| Compound | Symmetry | Case | Theory | Remark | Result |
|---|---|---|---|---|---|
| VSiCSn | R3m | - | rev-vdW-DF2 | - | mass per unit volume 5.335 g/cm³; mean distance to the closest neighbouring atom 2.173 angstrom; a-axis length 3.187 angstrom; unit-cell parameter c 44.54 angstrom; mean first-shell distance at the V site 2.513 angstrom |
| TiPtSi | Pnma | +2% biaxial strain in the (010) plane, other dimensions held | PET-MAD-S 1.6 (machine-learned potential) | - | lowest q = 0 optical phonon frequency ν_opt (minus sign if imaginary) 66.05 cm^-1 |
| InScN2 | P4/mmm | on the lattice of YScN2 | RPBE | doubtful | D(E) averaged from about 0.2 eV below to about 0.2 eV above E_F 0.012 states/eV per atom |
| NbPtTe4 | P2/m | at 3 GPa | r2SCAN | - | D(E) averaged from about 0.2 eV below to about 0.2 eV above E_F 0.606 states/eV per atom |
| Hg2Zn2S3Se | Pm | - | LDA | - | cell volume per atom 22.3 Å3/atom |
| In2AlAsSb2 | C2/m | - | PBE | - | As-site bond length averaged over the 2 nearest neighbours 2.497 angstrom |
| BaCaMn2O6 | Fm-3m | - | PBE | not the ground state | net magnetic moment μ 0.60 μB per atom |
| FePtNi2 | Pmmm | - | r2SCAN | - | net magnetic moment μ 1.22 μB per atom |
| MgZnSn2O6 | R3 | +1.5% biaxial strain in the (0001) plane | PBEsol | - | strain energy per atom 5.472 meV/atom; mean in-plane stress (negative in compression) 5.083 GPa |
| SiGeP2O | P21 | +1.5% biaxial strain in the (010) plane, other dimensions held | HSE06@PBE | - | calculated smallest direct gap 2.366 eV |
| GeSiO4 | P63 | at 6 GPa | PBEsol | - | cell volume per atom 14.6 Å3/atom |
| CoCu | C2/m | -0.8% uniaxial strain along [100] | PBE | - | cell volume per atom 11.4 Å3/atom |